Computed values

At the r2SCAN+U level, perovskite CrInO3 shows a ΔEf of -2.12 eV atom⁻¹.
According to r2SCAN+rVV10, Zn4MnN4F [I-4] has a ΔEf of -0.57 eV atom⁻¹.